DFT results

r²SCAN+rVV10 gives bis(1-dimethylamino-2-propoxo)copper adsorbed on methylated amorphous SiO₂ with 2.8 × 10¹⁴ Si-CH₃/cm² and 1.4 × 10¹⁴ OH/cm² (SiOCH model) (1.45 nm² surface unit cell) (remark: one patch of a glass that a learned potential made; the slab may have a lower form) a d(O_ads–H_surf), shortest of 1.41 Å and a net charge of the adsorbed molecule by Bader charge analysis of 0.09 e.